Computed values

| formula | symmetry | case | functional | result |
|---|---|---|---|---|
| Cu2Pd2In3Sn | Pmm2 | - | DFT (PBEsol) | density of states within about 0.2 eV of the Fermi energy 0.359 states/eV per atom |
| cubic Au2Ge | Fm-3m | using the Au2Si cell parameters | BLYP | density of states within about 0.2 eV of the Fermi energy 0.406 states/eV per atom; Fermi velocity averaged over the Fermi surface 9.554 10⁵ m/s; Hill-averaged shear modulus GH 7.57 GPa; Young's modulus (Voigt–Reuss–Hill average) 22.18 GPa; c11 118.7 GPa; c12 97.35 GPa |
| PdAuAg2Sn6 | P2 | +1.6% uniaxial strain along [100] | r2SCAN meta-GGA | density of states within about 0.2 eV of the Fermi energy 0.391 states/eV per atom; strain energy Es 0.695 meV/atom; σ (uniaxial, tension positive) 0.607 GPa |
| Fe6BSi2 | P-62m | +1.5% biaxial strain in the (0001) plane | HSE06 hybrid DFT | density of states within about 0.2 eV of the Fermi energy 0.312 states/eV per atom; spin polarization near the Fermi level -40.92 %; maximum spin magnetic moment on a single atom 2.755 μ_B; strain energy Es 5.289 meV/atom; mean in-plane stress σ∥ (positive = tensile) 4.882 GPa |